First-principles data

According to DFT-r2SCAN, interfacial Mg in the Ir(111)/Ta-TaN(0001) coincidence interface (Ta-terminated TaN, WC structure type) (areal solute density 1/1.02 nm⁻², commensurate 16:13 surface cells, θ = 13.9°, ε(TaN) = 2.7%, 2.7%) (remark: not checked against measurements; an idealized interface, with no sites tried inside the TaN; the host has moments that may be an artifact; the conductor would break within itself first) has a solute free-surface segregation energy, TaN fracture surface vs bulk Ir substitutional site (negative if favourable) of 0.00 eV.

At the DFT-r2SCAN level, W at the Σ7 (321)[-111] symmetric tilt grain boundary in fcc Ir (one solute atom per 0.83 nm²) (remark: not checked against measurements) shows an energy change on moving the solute from a substitutional site in bulk Ir to its most stable site on either fracture surface of -0.27 eV.

At the DFT-r2SCAN level, Ti at the coincidence interface between Ir(111) and bcc Ta(110) (1 solute per 0.77 nm², 6:5 surface unit cell match, twist angle 19.5°, Ta strain 0.8% and -1.3%) (remark: not checked against measurements; an idealized interface, with no sites tried inside the Ta; the conductor would break within itself first) shows a free-surface segregation energy of a substitutional solute in iridium, segregated to the Ir fracture surface (negative if bound) of -0.45 eV.

At the DFT-r2SCAN level, Mo at the Ir(111)/β-Si3N4(0001) coincidence interface (areal solute density 1/1.60 nm⁻², commensurate 25:3 surface cells, θ = 30°, ε(Si3N4) = 3.2%, 3.2%) (remark: not checked against measurements; an idealized interface, with no sites tried inside the Si3N4; the fracture surfaces are metastable) shows a free-surface segregation energy of a substitutional solute in iridium, segregated to the Ir fracture surface (negative if bound) of -0.29 eV.

According to DFT-r2SCAN, Sn at the Ir(111)/α-quartz SiO2(0001) coincidence interface with O-terminated SiO2 (areal solute density 1/0.83 nm⁻², commensurate 13:4 surface cells, θ = 13.9°, ε(SiO2) = -0.4%, -0.4%) (remark: not checked against measurements; an idealized interface, with no sites tried inside the SiO2; the partner has distorted; the fracture surfaces are metastable; the bare oxygen-rich face may have a lower form) has a free-surface segregation energy of a substitutional solute in iridium, segregated to the Ir fracture surface (negative if bound) of -2.18 eV.